Simulation summary

- Nb4Te7Se [Cm]: rev-vdW-DF2 volume 26 Å³/atom
- monoclinic ordered K<sub>0.4</sub>Na<sub>0.6</sub>Br [C2/m, no. 12]: DFT-r2SCAN density 2.954 g/cm³, mean distance to the nearest neighbour 2.963 Å, lattice constant a 15.53 Å, lattice constant b 4.357 Å, lattice constant c 11.15 Å, β of the conventional cell 125.4 °
- FeCuGa2 [P4/mmm]: DFT (LDA) (remark: doubtful: it includes the strain energy of another functional's geometry) energy of formation -0.1 eV/atom
- Ga5Al3N6As2 [Cm]: DFT-PBEsol volume 13 Å³/atom